Task: estimate the r²SCAN+rVV10 result for the reaction O-Sb(NMe2)2* + H2O + H2O → O-Sb(NMe2)(OH)* + HNMe2 + H2O (co-reactant's ligand exchange; following O-H* + Sb(NMe2)3 → O-Sb(NMe2)2* + HNMe2; the grafted Sb is bonded to one O of the surface) on α-cristobalite SiO2(101) with 4.9 single silanols per nm² (1.63 nm² cell) (remark: this method missed its lab check on barriers).
Answer: activation barrier (from the adsorbed state) 0.43 eV, transition-state energy (relative to the separated reactants) -0.75 eV, reverse barrier (from the adsorbed products) 0.41 eV and overall barrier (largest rise from any state to a later one, desorption included) 1.00 eV